Simulation summary

Q: What does rev-vdW-DF2//r2SCAN+rVV10 give for W(110) slab, initially bare, with O surface coverage of 1.2 atoms per square nanometre (0.85 nm² cell) (remark: r2SCAN+rVV10 missed its lab check on level shifts)?
A: The work function is 5.02 eV and the change in work function from the unmodified surface is 0.02 eV.

Task: estimate the r2SCAN+rVV10 result for HCl on the bare NiO(100) surface (coverage 0.73 per nm², reacted: split into Cl (on Ni) and H (on O), 1 Cl-H bond opened) (remark: no Hubbard U).
Answer: shortest bond from adsorbate Cl to surface Ni 2.29 Å, shortest bond from adsorbate H to surface O 1.00 Å and shortest hydrogen bond (O-H···Cl, from the surface's H to the acceptor) 2.00 Å